DFT results

Compound; Symmetry; Case; Functional; Result
InP; F-43m; ordered alloy with B on 1 of 8 In sites, neutral In7BP8 cell of symmetry F-43m, in shear on (111) along [11-2], other stresses relaxed; PBEsol; "shear stress based on instantaneous area at a shear strain γ of 21% 3.43 GPa; shear stress based on instantaneous area at a shear strain γ of 24.5% 3.59 GPa; shear stress based on instantaneous area at a shear strain γ of 28% 3.66 GPa; shear stress based on instantaneous area at a shear strain γ of 29.8% 3.65 GPa; shear stress based on instantaneous area at a shear strain γ of 31.5% 2.19 GPa"
cobalt aluminide; Pm-3m; in shear on (110) along [001], other stresses relaxed; PBEsol; "shear stress based on instantaneous area at a shear strain γ of 1.4% 2.13 GPa; shear stress based on instantaneous area at a shear strain γ of 3.5% 5.26 GPa; shear stress based on instantaneous area at a shear strain γ of 7% 10.2 GPa; shear stress based on instantaneous area at a shear strain γ of 10.5% 14.4 GPa; shear stress based on instantaneous area at a shear strain γ of 14% 17.9 GPa; shear stress based on instantaneous area at a shear strain γ of 17.5% 20.3 GPa"